formula	symmetry	experiment	method	remark	calculated band gap [eV]
Sr6BiAl(BO3)6	#148	-	HSE06	-	5.6
BaTi5O11	#14	-	HSE06	-	4.3
Sr8HfTi7O24	#107	-	r2SCAN	-	2.3
TlAsO2	#9	-	DD-r2SCANH with spin-orbit coupling	-	3.8
CaSc2S4	#62	-	HSE06	-	2.2
Zr2BCl2	#166	-	vdW-DF3-opt2	-	0.0
NaTbSe2	#166	-	HSE06	4f levels left out	2.6
CuMg28AuAl2O32	#65	-	r2SCANh	-	1.8
Cs3OI	#194	-	HSE06	-	2.9
Sr3WO6	#148	-	HSE06	-	4.8
Ba8Zn15BeO24	#42	-	r2SCANh	-	3.1
orthorhombic perovskite PrInO3	-	-	r2SCAN	4f levels left out	3.4
orthorhombic ZnSiN2	-	-	DD-r2SCANH with spin-orbit coupling	-	5.6
NbVO5	#129	-	DD-r2SCANH with spin-orbit coupling	-	3.7
Ba6Ge2O	#14	-	HSE06	-	0.3
Ag2CdGeSeS3	#8	-	HSE06	-	1.4
CaCuVO4(OH)	P212121	-	HSE06	-	3.7
Mg5SeS4	R-3m	-	r2SCAN+rVV10	-	2.6
Hf8Si(CN2)3N10	P-3m1	-	r2SCANh	-	2.2
SrOs2B2	#139	-	HSE06	-	0.0
SrAg2SnS4	I222	-	HSE06	-	1.1
inverse spinel Mg2SnO4	Imma	-	DD-RSH-CAM with spin-orbit coupling	-	6.2
Ag2MgGeTe4	I-4	-	HSE06	-	1.1
Ti2SnO5	#11	-	r2SCAN	-	1.7
LiSnN	#186	-	HSE06	-	1.4
Pb2PtO4	Pbam	-	r2SCAN+rVV10	-	0.5
chalcopyrite CdSiAs2	I-42d	band gap 1.6 eV (chalcopyrite, 298 K)	G0W0 with spin-orbit coupling	-	1.4
GaCrO3	#15	-	HSE06	-	4.7
Th2PdZn16	#160	-	r2SCAN	-	0.0
beta-B2O3	-	B2O3 (α, hexagonal, P3121): band gap 9.0 eV	DD-RSH-CAM	-	13.0
Ag16Be7NiGe8S32	#5	-	r2SCANh	-	1.9
Pb3SnSe4	Pm-3m	-	HSE06	-	0.0